barium cadmium niobate (Ba3CdNb2O9) (space group P-3m1) | HSE06 | calculated lowest direct bandgap 4.63 eV
Cu2HgSiTe4 (space group I-4) | r2SCAN+rVV10 | calculated lowest direct bandgap 0.52 eV | calculated band gap with SOC 0.33 eV
Ho2SnI2 (space group R-3m) | HSE06 (remark: 4f levels left out) | calculated lowest direct bandgap 0.83 eV
Ag2CdSiTeSe3 (space group Cm) | HSE06 | calculated lowest direct bandgap 1.25 eV | calculated band gap with SOC 1.17 eV | density 5.48 g/cm^3 | decomposition energy ΔE_d (compound minus competing phases) 39 meV/atom
lanthanum dititanate (La2Ti2O7) (space group Cmc21) | HSE06 | calculated lowest direct bandgap 4.61 eV | calculated band gap with SOC 4.44 eV [experimental value: La2Ti2O7 (monoclinic perovskite, P21): band gap = 3.8 eV]
AgAlGeSe4 (space group I-4) | r2SCAN+rVV10 | calculated lowest direct bandgap 1.92 eV
wurtzite-stannite Cu2CdSiSe4 | HSE06 | calculated lowest direct bandgap 1.57 eV | calculated band gap with SOC 1.52 eV
SbTe2 (space group C2/m) | HSE06 | calculated lowest direct bandgap 0.45 eV